- Ho3GaS6 (Cmc21), (110) surface, ending in S over Ho: r²SCAN (remark: 4f levels left out) mean tensile surface stress (τ11 + τ22)/2 0.6 N/m
- GeVTe6 (#12), (201)-oriented surface, terminated by half a layer of Te over Te, Te, half a layer of Te and V: r2SCAN+rVV10 mean tensile surface stress (τ11 + τ22)/2 0.1 N/m
- Sc2HfP3 (C2/m), (131) surface, ending in Sc2HfP3 over Sc2HfP3: r²SCAN mean tensile surface stress (τ11 + τ22)/2 2.0 N/m
- Y5Si3C (#193), (0001)-oriented surface, terminated by half a layer of Y2C over Y3Si3: r²SCAN mean tensile surface stress (τ11 + τ22)/2 0.2 N/m
- monoclinic CsSnCl3 (P21/c), (010) surface, ending in half a plane of Cs over SnCl: r2SCAN+rVV10 mean tensile surface stress (τ11 + τ22)/2 0.1 N/m
- Wadsley–Roth Nb9VO25, (120)-oriented surface, terminated by O over O, O and O: r²SCAN mean tensile surface stress (τ11 + τ22)/2 0.7 N/m
- Cs3Cr2Br9 (#194), (0001)-oriented surface, terminated by Cs over 3 Br: r2SCAN+U+rVV10 mean tensile surface stress (τ11 + τ22)/2 0.1 N/m
- NbNiB2 (Pnma), (100) surface, ending in half a plane of Ni over Nb: r²SCAN mean tensile surface stress (τ11 + τ22)/2 2.8 N/m